Computed values

| Formula | Space group | Case | Theory | Remark | Result |
|---|---|---|---|---|---|
| Be3Zn3SiGe5As12 | C2 | - | DFT-PBEsol | - | conduction-band effective mass 0.18 mₑ |
| Sn4As3S | Cmmm | - | DFT-HSE06 | doubtful: the cell's symmetry or starting geometry may have kept it from a lower structure | electronic density of states near the Fermi level (within about 0.4 eV) 0.364 states/eV per atom |
| tetragonal Ba3In2O4S2 | #139 | neutral oxygen vacancy, 33-atom cell, μi = μi(pure element) | SevenNet-l3i5 (machine-learned potential) | - | energy of formation 2.92 eV |
| MgCdS2 | P-4m2 | (100) surface, 18.3 Å film | DFT (LDA) | - | calculated minimum direct energy gap 1.875 eV |
| tetragonal V4Cr3Ir intermetallic | #123 | hafnium-on-vanadium substitution, substitution level 1/16 | DFT (LDA) | - | electronic density of states near the Fermi level (within about 0.4 eV) 0.658 states/eV per atom |
| monoclinic ordered W0.25Mo0.75SeTe | #8 | isolated sheet, 1L | DFT (LDA) | doubtful | ionisation energy 5.71 eV |
| tetragonal B2Cu2O6Sr | #140 | - | PBEsol+DMFT | not the ground state | long-time d-shell moment in the paramagnet (maximum over sites) 0.835 Bohr magnetons; max. d-shell μ_inst 0.931 Bohr magnetons |
| tetragonal niobium molybdenum germanide (Nb4MoGe3) | #140 | (101) slab, d_slab = 11.3 Å | DFT-r2SCAN | - | calculated energy band gap 0.00 eV |
| pyroxene-type BiGaO3 (001) surface | - | d_slab = 14.9 Å | DFT-PBEsol | - | calculated energy band gap 1.89 eV |
| B20 PtAl | P213 | Mg substituting for Al, 25% Mg | DFT-r2SCAN | - | unit-cell parameter a 4.917 Å; mean dopant–neighbour distance over the 7 closest atoms 2.659 Å; relative change in volume per atom 2.341 % |
| tetragonal Cu8In intermetallic | #139 | - | r²SCAN+SOC | - | calculated energy band gap 0.00 eV |
| monoclinic indium gallium antimonide (In2GaSb3) | #12 | zinc-on-gallium substitution, substitution level 1/4 | DFT-PBEsol | - | electronic density of states near the Fermi level (within about 0.4 eV) 0.393 states/eV per atom |
| rhombohedral yttrium scandium nitride (YScN2) | #166 | (10-10) slab, d_slab = 3.8 Å | DFT-HSE06 | - | ionisation energy 3.95 eV |
| tetragonal MgSc3Ru2 intermetallic | #123 | (110) slab, d_slab = 4.5 Å | DFT-r2SCAN | - | average nearest-neighbour interatomic distance 2.644 Å; film thickness t from the outermost nuclear positions 2.309 Å; smallest interatomic separation 2.528 Å |
| trigonal rubidium gold selenide (RbAu3Se2) | #164 | - | DFT-r2SCAN | - | polycrystalline shear modulus in the Voigt-Reuss-Hill approximation 5.87 GPa; Young's modulus E in the Hill approximation 15.54 GPa; second-order elastic constant C11 23.62 GPa; second-order elastic constant C12 12.98 GPa; second-order elastic constant C13 11.72 GPa; second-order elastic constant C33 15.87 GPa |
| Y7Pd2S2 | Imm2 | - | PET-OMat-S (machine-learned potential) | - | ΔEf -1.01 eV atom⁻¹ |
| tetragonal TaNbCrRu intermetallic | #99 | (110) slab, d_slab = 4.4 Å | DFT-r2SCAN | - | electronic density of states near the Fermi level (within about 0.2 eV) 0.949 states/eV per atom; degree of spin polarisation around EF -43.05 %; largest local magnetic moment (spin contribution) 2.487 Bohr magnetons |
| Pt5Cu4 | I4/mmm | (100) surface, 4.0 Å film | r²SCAN+SOC | - | workfunction 4.87 eV |
| monoclinic ordered CdS0.6Se0.4 (010) surface | #8 | d_slab = 8.4 Å | optB88-vdW | - | E_vac − E_CBM 4.28 eV |
| trigonal Mg3O14P2Pb3Te | #150 | fluorine-on-oxygen substitution (site 3 of 3), substitution level 1/28 | DFT-r2SCAN | doubtful: two programs disagree under PBEsol | ΔE_sub 1.41 eV |
| monoclinic AuCsSSe2 | #15 | neutral sulfur vacancy, 30-atom cell, μi = μi(pure element) | MACE-MPA-0 (machine-learned potential) | doubtful: it relaxed to a cell whose proportions differ from the given one's by over 8% | energy of formation 0.22 eV |
| TaMo10 | C2/m | (100) surface, 16.8 Å film | DFT-PBEsol | - | workfunction 3.83 eV |
| tetragonal CoNi2Al2 intermetallic | #139 | (001) slab, d_slab = 7.2 Å | DFT-PBEsol | - | calculated energy band gap 0.00 eV |
| Cs2SnBr2Cl4 | I4/mmm | I substituting for Br, 1 in 8 | DFT-HSE06 | - | calculated energy of the lowest unoccupied state relative to the highest occupied state 2.950 eV |
| trigonal CoPdAu2In intermetallic | #156 | - | HSE03 | - | electronic density of states near the Fermi level (within about 0.4 eV) 0.390 states/eV per atom; largest local magnetic moment (spin contribution) 2.162 Bohr magnetons |
| orthorhombic AsCuGa2Se2 (010) surface | #36 | d_slab = 10.3 Å | r²SCAN+D3(BJ)-ATM | - | ionisation energy 5.01 eV |
| cubic HfCr2 intermetallic | #227 | neutral hafnium vacancy, 24-atom cell, Hf-rich growth conditions | revTPSS | - | energy of formation 5.93 eV |
| orthorhombic magnesium iridium phosphide (MgIrP) | #62 | (100) slab, d_slab = 6.4 Å | DFT (LDA) | - | electronic density of states near the Fermi level (within about 0.2 eV) 0.494 states/eV per atom |
| tetragonal Mg5Sc4 intermetallic | #139 | - | DFT-PBEsol | - | electronic density of states near the Fermi level (within about 0.2 eV) 1.153 states/eV per atom |
| hexagonal strontium silver silicide (SrAgSi) | #194 | neutral silver-on-silicon antisite, cell size N_atoms = 24 | DFT-r2SCAN | - | average outward displacement of the defect's nearest neighbors 0.192 Å; largest displacement magnitude among host-lattice atoms 0.192 Å |
| tetragonal GeSc2Te4 (100) surface | #119 | d_slab = 5.8 Å | DFT-HSE06 | - | calculated minimum direct energy gap 1.856 eV |
| cubic nickel bismuth selenide (NiBiSe) | #198 | (001) slab, d_slab = 12.3 Å | r²SCAN+rVV10 | - | surface formation energy 0.72 J/m² |